Calculated properties

Within PBEsol ΔSCF on r²SCAN+rVV10 geometries, a C atom (in C10H9Co2O4; bonded to 2 C and 2 Co) of reacted dicobalt hexacarbonyl tert-butylacetylene (split into C10H9Co2O4 (on Ir), 2 × CO (on Ir) and H (on Ir)) on bare Ir(111) (coverage 0.63 per nm²) (remark: not checked against measurements; other products may be lower) is found to have a core-level C 1s binding-energy shift (relative to C bonded to 2 C and 2 Co in gaseous CCTBA, after adding the adsorbate-free surface's work function) of -1.22 eV.
Within PBEsol ΔSCF on r²SCAN+rVV10 geometries, a C atom (bonded to 3 H and C; one of 2 alike) of intact adsorbed AlMe2(OiPr) on β-Si3N4(0001) with 6.0 OH and 6.0 NH per nm² (coverage 0.67 per nm²) (remark: not checked against measurements; the surface is metastable, as it has a lower form) is found to have a core-level C 1s binding-energy shift (relative to C bonded to 3 H and C in gaseous AlMe2(OiPr)) of -0.36 eV.
Within r²SCAN ΔSCF on r²SCAN+rVV10 geometries, a C atom (in a molecule with no bond to the surface; bonded to H and 2 C; one of 5 alike) of intact adsorbed PhSH on amorphous SiO2 with 4.1 Si-CH3 groups/nm² (coverage = 0.69/nm2) (remark: not checked against measurements; one small patch, and a learned potential made the glass) is found to have a core-level C 1s binding-energy shift (relative to C bonded to H and 2 C in gaseous PhSH, a mean over 5 such atoms) of -1.12 eV, an initial-state part of the C 1s shift (relative to C bonded to H and 2 C in gaseous PhSH, a mean over 5 such atoms) of -0.23 eV and a final-state (screening) part of the C 1s shift (relative to C bonded to H and 2 C in gaseous PhSH, a mean over 5 such atoms) of -0.89 eV.
Within HSE06 ΔSCF on r²SCAN+rVV10 geometries, a C atom (bonded to 2 H and 2 C) of intact adsorbed EtCOOH on clean (-111) face of HfO2 in the monoclinic phase (coverage = 0.76/nm2) (remark: not checked against measurements; at best metastable, as a reacted form is lower; a bond of the surface opens) is found to have a core-level C 1s binding-energy shift (relative to C bonded to 2 H and 2 C in gaseous EtCOOH) of -1.40 eV.
A C atom (bonded to 1 H at 1.08 Å and 3 Si at 1.86 to 1.87 Å; bonded to the added H; 3.9 Å into the 4H-SiC from the interface at the Si face (0001) of 4H-SiC) at a Si vacancy with added 3 H (charge 0; spin moment 1 μB; 3.1 Å into the 4H-SiC from the interface at the Si face (0001) of 4H-SiC) in a stack of SiO2 on 4H-SiC(0001) and (000-1) was studied in PBEsol ΔSCF on HSE06 geometries (remark: atoms' shifts narrowly missed their lab check; one small model of the interface; the mean of any spin-split line), where its core-level C 1s binding-energy shift (relative to the mean line inside the 4H-SiC without the defect) equals -0.06 eV.